DFT results

compound & space group & case & theory & remark & result \\
\hline
Al$_{0.67}$Sc$_{0.33}$N (wurtzite), La content 16.7% of cation sites & - & (0001) film at 0% biaxial strain, one quasi-random Al24Sc16La8N48 cell, uniform polarization reversal through the layered hexagonal structure & LDA & the same calculation in r2SCAN+rVV10 missed its lab check; real films switch at far lower fields & intrinsic coercive field from max. dE/dP along the path, forward switching 23.1 MV/cm; E$_{c}$ (intrinsic, max. path slope, backward) 30.1 MV/cm \\
hydroxylated monoclinic ZrO2(-111), with 4.5 bridging OH per nm² & - & surface O atom (bonded to 2 H and Zr; donating an H bond to S; 1.0 Å above the adsorbate-free surface's top heavy atom) beside reacted EtSH (split into C2H5S (on Zr) and H (on O)), coverage 0.75 per nm² & PBEsol ΔSCF on r2SCAN+rVV10 geometries & its lab check passed, but had no case like this; other products may be lower & O 1s binding energy (referenced to the vacuum level of the adsorbate-free surface, calibrated to one measured line) 537.92 eV; O 1s chemical shift referenced to the substrate's own O 1s line 3.09 eV \\
Cl occupying Co sites at the coincidence-lattice interface of CoAl(110) against Si-terminated SiC(111) of the 3C polytype & - & one solute atom per 0.90 nm², matched at 8:11 surface cells, rotated by 12.4°, SiC strained by 3.1% and -3.3% & PBEsol & the same calculation in r2SCAN missed its lab check; an idealized interface, with no sites tried inside the SiC; the host has moments that may be an artifact; the interface was relaxed in a higher electronic state; includes a transfer of charge that parted faces wouldn't have & Rice-Wang change in work of separation per solute atom, solute on the SiC fracture surface (negative if embrittling) -3.56 eV \\
RhSc$_{3}$C$_{4}$ & Immm, no. 71 & r2SCAN structure, axes a < b < c & r2SCAN with spin–orbit coupling + Boltzmann transport with a constant mean free path & the same calculation in r2SCAN missed its lab check; the lattice has imaginary phonons at 295 K in one or more functionals; so anisotropic that a polycrystal's value can lie far from the mean & n$_{H}$(295 K) from the magnitude of the mean Hall coefficient 2.95 ×10²² cm⁻³; Hall mobility per nm of mean free path at 295 K 1.18 cm² V⁻¹ s⁻¹ \\
GaN (0001) face bearing H$_{2}$O on one in four first-layer Ga atoms and OH on all the others, once Br has displaced 2.9 OH/nm² & - & 1.05 nm² cell & r2SCAN+rVV10 & a rebuilt layer, which a real surface needn't reach; the polar slab has an unscreened field; the starting surface has a lower form & mean net atomic charge (Bader) of added Br with 1 Ga neighbours -0.55 e; average Br-Ga distance for added Br with 1 bonded Ga neighbors 2.325 Å \\
Mo(110) with a terrace F coverage of 0.9 nm⁻² & - & etch step *MoF3 + *F → MoF4(g) (the Mo is an adatom, and takes F from the terrace), 1.12 nm² cell & transition-state theory on RPBE//r2SCAN+rVV10 & not checked against measurements; a structure isn't fully relaxed; the path was followed in a higher electronic state; the products lie above the transition state & log10 of the rate constant for crossing the barrier (in s⁻¹) at 25 °C 7.1; log10 of the rate constant for crossing the barrier (in s⁻¹) at 250 °C 9.5; log10 of the rate constant for crossing the barrier (in s⁻¹) at 600 °C 10.8 \\
the reaction C2H4* → 2 CH2* on Al-terminated RuAl(100) & - & - & rev-vdW-DF2 & not checked against measurements & reaction energy with each species adsorbed separately 0.74 eV \\
the gas-phase dissociative electron attachment e⁻ + CoCl(CO)3 → Co(CO)3⁻ + Cl & - & - & B2GP-PLYP-D3(BJ)//ωB97X-D3(BJ) & not checked against measurements; the double hybrid and the other functionals disagree; a ground state's spin is unsure & 0 K thermochemical threshold energy -1.24 eV \\
gaseous AlBr3(PMe3)⁻ & - & doublet, anion of: tribromo(trimethylphosphine)aluminium & ωB97X-D3(BJ) & - & zero-point energy E$_{ZP}$ 3.220 eV \\
one Au atom on free-standing pristine monolayer 1H-WSe2, at 4% biaxial tension & - & - & rev-vdW-DF2 on r2SCAN+rVV10 geometries & the same calculation in r2SCAN+rVV10 missed its lab check & E$_{bind}$ at the most favourable binding site, free-atom reference, positive when bound 0.88 eV; E$_{TS}$ (through-sheet penetration, free atom = 0) 1.39 eV \\
transition structure for RhH(SiH3)Cl(PF3)2 formation from RhCl(PF3)2 and SiH4 by gas-phase oxidative addition & - & step 2 of 2 on the singlet surface & ωB97X-D3(BJ) & - & modulus of the imaginary frequency ω‡ 81 cm-1; Σq_Hirshfeld (atoms of reactant 1) 0.07 e \\
otherwise H-covered Si(001)-2×1 & - & reaction SiHCl* → Si* + HCl(g) (elimination from an adsorbed fragment; the group's Cl leaves with one of its own H atoms) bridging neighbouring atoms of two dimers in one row (Si and Si), 2.36 nm² cell & RPBE//r2SCAN+rVV10 & not checked against measurements; the reference surface relaxed to a lower form & activation barrier 2.27 eV; barrier for the back reaction of the adsorbed products 0.43 eV \\
rutile TiO2 with 2 Al for Ti and 1 O vacancy in 8 formula units & - & lowest arrangement found, (101) film clamped to the lattice of SnO2, space group P1, the ideal rutile cell's axes, single domain at 0 K and fixed strain & LDA & the same calculation in r2SCAN+rVV10 missed its lab check; the cell is polar, so this may be a frozen ferroelectric's response; r2SCAN+rVV10 missed a lab check of how strain shifts anatase's soft mode; undoped rutile TiO2 comes out much too soft & induced out-of-plane polarisation at a field of 1 MV/cm, in the softer sense 7.98 μC cm⁻²; stored energy density U (E = 1 MV/cm, out of plane, softer polarity) 4.15 J/cm³ \\
thermal ALD of Ru on Ru(0001) using Ru(Me-amd)2(CO)$_{2}$ and N$_{2}$H$_{4}$ & - & doses: 10 Pa for 2 s then 100 Pa for 10 s, with 5 s purges, Me-amd: N,N'-dimethylacetamidinate & a mean-field microkinetic model on r2SCAN+rVV10//rev-vdW-DF2 (worse than guessing on published processes) & this model missed its lab check; the model has no sink for the precursor's carbon, so any that stays limits growth; no sign that the precursor is stable & atomic layer deposition window, upper temperature (scanned 50–400 °C) 400 °C \\
oxygen vacancy in TiN(001)/m-HfO$_{2}$(010)/TiN(001) stack with 7.5 extra O atoms per nm² & - & 4.4 Å from the electrode's outer plane at interface 2, in the monoclinic HfO2, at a site bonded to 3 Hf, 9.4×10¹³ per cm² & HSE06 & one site in one model; only its sign was checked against measurements & change in electron barrier height, ΔΦ$_{B}$,n (positive = higher EWF) -0.56 eV \\
MoO$_{2}$Cl$_{2}$ on the Si-precovered (16.9 atoms nm⁻²), Si-terminated tetragonal MoSi$_{2}$(112) surface & - & 1.24 nm² cell & optB88-vdW//rev-vdW-DF2 & the same calculation in rev-vdW-DF2 missed its lab check on clean surfaces; the surface itself rearranges; the layer rearranges into a lower form than its reference; an adsorbed state may be short-lived; the layer has a lower arrangement that the search missed & adsorption energy penalty vs. the clean surface (positive = weaker binding) 0.53 eV \\
aluminum nitride (AlN) & - & lanthanum on the aluminum site & r2SCAN with HSE06 band edges + a polaron self-interaction correction & - & zero-phonon line (ZPL) for electron capture at q = +1 4.70 eV; relaxation energy E$_{rel}$ (electron capture, initial charge +1) 0.68 eV; ⟨ħω⟩ (e⁻ capture, initial q = +1) 69 meV; lower-bound estimate of the Huang–Rhys parameter S for electron trapping in charge state +1 9.8; classical barrier for nonradiative electron capture in the +1 charge state 5.92 eV; emission bandwidth at 300 K for electron capture by a center of charge +1 0.55 eV \\
carbon (C) & Fd$\bar{3}$m, no. 227 & in tension along [111], other stresses relaxed & r2SCAN & - & volumetric strain at a tensile strain of 1% 0.9 %; volumetric strain at a tensile strain of 2.5% 2.3 %; volumetric strain at a tensile strain of 5% 4.6 %; volumetric strain at a tensile strain of 7.5% 6.9 %; volumetric strain at a tensile strain of 10% 9.2 %; volumetric strain at a tensile strain of 12.5% 11.4 % \\
borophosphosilicate glass with three B and two P to 14 Si (modelled as Si28B6P4O75) & - & reaction Si-O + H2 → Si-H + H-O of one molecule with one Si-O bond, at one 1.61 Å bond picked as typical, with the attacked Si bonded to 4 O, and the leaving O to 2 Si at an angle of 137° to the bond, with the molecule beside it, before it reacts & r2SCAN+rVV10 & the glass is a bond-switching model & attacked-Si Bader charge 3.27 e; net atomic charge of the leaving O from Bader analysis -1.63 e; q$_{Bader}$(attacking H of the molecule) 0.01 e; atoms-in-molecules (AIM) net charge of the transferred hydrogen 0.00 e \\
amorphous In-Ga-Zn oxide (In:Ga:Zn = 2:1:1) & - & Zn atom (bonded to 4 O; to 3 O without the defect; 2.42 Å from the defect) at interstitial H (charge -1; as a hydroxyl; nearest metals Zn at 2.4 Å, Ga at 2.9 Å, In at 2.9 Å, In at 2.9 Å and In at 3.0 Å) & r2SCAN & not checked against measurements; a learned potential made the glass; it may ionize in a larger cell; metals trap two of the electrons, and in HSE06 such forms are almost never as stable as charge +1; without the cell's charged background, about 0.2 eV higher per unit of positive charge; with the core hole its sign may differ & Zn 1s BE shift (initial state only) vs. mean Zn BE of the defect-free film -0.33 eV; ΔE$_{B}$(Zn 1s, initial state) with respect to the same site in the defect-free cell -0.76 eV \\
amorphous HfO$_{2}$ surface with an OH density of 6.7 nm⁻² & - & reaction AsH3 → AsH2* + H*, 1.19 nm² cell & r2SCAN+rVV10 & this method missed its lab check on barriers; one patch of a glass that a learned potential made & reaction barrier from the adsorbed state 1.99 eV; transition-state level, with the zero of energy at the separated reactants 1.46 eV \\
gas-phase TS connecting the reactants MoOCl$_{4}$ and SiH(OSiH$_{3}$)$_{3}$ with the products MoH(O)Cl$_{3}$ and SiCl(OSiH$_{3}$)$_{3}$ & - & singlet path; second reactant: a molecular model of a hydride; surface modeled: silica & ωB97X-D3(BJ) & - & r(Mo–Cl) for the bond being broken 2.58 Å; Mo-Cl Mayer bond order (breaking bond) 0.56; r(Si–H) for the bond being broken 1.64 Å; Si-H Mayer bond order (breaking bond) 0.37; length of the forming Mo–H bond 1.77 Å; Mayer bond order of the forming Mo-H bond 0.49 \\
Zn in fcc Ir at the Σ = 11 symmetric tilt boundary, GB plane (113), rotation axis [1$\bar{1}$0] & - & substituting for Ir 2.3 Å from the boundary plane, one solute atom per 0.86 nm² & r2SCAN & this method missed its lab check & E$_{seg}$ relative to a substitutional site in bulk Ir (negative if bound) 0.05 eV \\
glassy InGaZnO$_{4}$ & - & Ga atom (neighbours O at 1.82, 1.84, 1.85 and 1.90 Å; nearest metal Ga at 3.01 Å; 3.55 Å from the defect) at interstitial H (charge +1; as a hydroxyl; nearest metals Ga at 2.4 Å, In at 2.6 Å, Ga at 2.8 Å, Ga at 2.9 Å and Zn at 3.0 Å) & LAK on r2SCAN geometries & such values missed their lab check; a learned potential made the glass; includes a lasting rearrangement of the glass & quadrupole interaction constant C_Q of the ⁷¹Ga nucleus 25.3 MHz; quadrupole asymmetry parameter η 0.31 \\
zinc oxide (ZnO) & - & carbon on the oxygen site & HSE06 & the host's gap may be too narrow & transition level (4+/3+) above E$_{v}$ 0.76 eV; transition level (4+/3+) below E$_{c}$ 1.78 eV; transition level (3+/0) above E$_{v}$ 1.42 eV; transition level (3+/0) below E$_{c}$ 1.13 eV; acceptor level (0/−) above E$_{v}$ 2.19 eV; acceptor level (0/−) below E$_{c}$ 0.35 eV \\
alpha-TeO2 & P41212 & Y on Te's site & r2SCAN & - & number of unpaired electrons per defect of charge +2 1; number of unpaired electrons per defect of charge +1 0.0; number of unpaired electrons per defect of charge -1 0.0 \\
Au single atom + 2 V_S (adjacent, both top layer) in free-standing 1H-WS$_{2}$ monolayer & - & at the transition state for passing through & r2SCAN+rVV10 & - & structural deformation energy of the sheet 6.30 eV \\
model structure 2 for the SiO$_{2}$-on-Si(001) system & - & Si atom (bonded to 4 Si at 2.32 to 2.38 Å; 2.5 Å from the defect's centre; 1.4 Å into the Si from the interface) at an O vacancy with added H (charge -1; 1.1 Å into the Si from the interface) in a stack & HSE06 & one small model of the interface; the passivant doesn't stay bonded at the defect & ground-state intrinsic atomic orbital charge q$_{IAO}$ of Si -0.15 e \\
Al$_{0.75}$Sc$_{0.25}$N, layered hexagonal, buckling suppressed by constraint, Lu dopant on 8.33% of cation sites & - & stress-free, one quasi-random Al32Sc12Lu4N48 cell & HSE06 on r2SCAN+rVV10 geometries & this method missed its lab check & calculated E$_{g}$ (counting any defect levels) 2.8 eV \\
clean (100) surface of TiN & - & bis(ethylcyclopentadienyl)ruthenium adsorbed on a full inhibitor layer of methanethiol (bound by MeSH → CH3S* + ½ H2; 6.2 per nm²), 1.78 nm² cell & transition-state theory on rev-vdW-DF2//r2SCAN+rVV10 & not checked against measurements; with estimated vibrations & Arrhenius parameter E$_{a}$ of molecular desorption at 250 °C 0.56 eV; log10 of the molecular desorption rate constant in s⁻¹ at 150 °C 11.5; log10 of the molecular desorption rate constant in s⁻¹ at 250 °C 12.8 \\
interstitial O in a stack of amorphous Al$_{2}$O$_{3}$ sandwiched between W(110) electrodes, with an excess of 6.2 O per nm² & - & 1.4 Å from the electrode's outer plane at interface 1, 8.8×10¹³ per cm² & LAK & one site in one model; only its sign was checked against measurements & change in electron barrier height, ΔΦ$_{B}$,n (positive = higher EWF) 0.22 eV \\
short-circuited SrRuO$_{3}$/BaTiO$_{3}$/SrRuO$_{3}$ (001) capacitor with a tetragonal P4mm film and SrO-terminated electrodes & - & 17 cation planes thick, ending in TiO2, cubic perovskite SrRuO3 strained to fit the film, abrupt single-domain model, with Hf in place of all the outermost cations at its top interface, polarized toward the top interface, planes counted from the interface that the polarization points away from & r2SCAN+rVV10 & not checked against measurements & layer-resolved out-of-plane cation–anion polar shift (cation layer 1) 0.10 Å; layer-resolved out-of-plane cation–anion polar shift (cation layer 2) 0.08 Å; layer-resolved out-of-plane cation–anion polar shift (cation layer 3) 0.09 Å; layer-resolved out-of-plane cation–anion polar shift (cation layer 4) 0.08 Å; layer-resolved out-of-plane cation–anion polar shift (cation layer 5) 0.09 Å; layer-resolved out-of-plane cation–anion polar shift (cation layer 6) 0.07 Å \\